Calculated properties

When InAl₂As₂Sb (space group P3m1) is calculated with SevenNet-0 (machine-learned potential), the enthalpy of formation is -0.31 eV per atom.

When KBa₂TaO₅ (space group Immm) is calculated with PBEsol, the enthalpy of formation is -2.74 eV per atom.

When Mg₄LaY (space group F-43m) is calculated with mBEEF, the enthalpy of formation is -0.12 eV per atom.

When ordered WGe₀.₂₅Si₁.₇₅ (space group P4mm) is calculated with LDA (remark: doubtful: it includes the strain energy of another functional's geometry), the enthalpy of formation is -0.36 eV per atom.

When CaSn2S3 (space group I4/mmm) is calculated with LDA, the enthalpy of formation is -1.12 eV per atom.

We ran rSCAN on HfAgSi (space group P-6m2) (remark: doubtful: it includes the strain energy of another functional's geometry) and found that its enthalpy of formation is -0.23 eV per atom.

When BaPdH₆ (space group R-3m) is calculated with revTPSS, the enthalpy of formation is -0.21 eV per atom.

We ran r2SCAN on ordered Mg₀.₅Cd₀.₅SnSb₂ (space group I-4) and found that its enthalpy of formation is -0.15 eV per atom.

We ran HSE06 on NiMgGa (space group Amm2) and found that its enthalpy of formation is -0.28 eV per atom.

When CuAuCdSiTe₄ (space group I-4) is calculated with N12, the enthalpy of formation is -0.11 eV per atom.

We ran HSE06 on Ti₂Al₅Ag (space group Amm2) and found that its enthalpy of formation is -0.31 eV per atom.

We ran PET-OMat-S (machine-learned potential) on HfMoGa (space group I4mm) and found that its enthalpy of formation is -0.22 eV per atom.

When ordered Mg₀.₂₅Hg₀.₂₅Zn₀.₅S (space group P-4m2) is calculated with HSE06, the enthalpy of formation is -0.93 eV per atom.

We ran HSE06 on V2Al (space group I4/mmm) and found that its enthalpy of formation is -0.28 eV per atom.

We ran AM05 on Mn₃HgSe₂Te₂ (space group P3m1) (remark: not the ground state) and found that its enthalpy of formation is -0.06 eV per atom.

We ran r²SCAN+rVV10 on Sc₂O₂Se (space group P-3m1) and found that its enthalpy of formation is -3.29 eV per atom.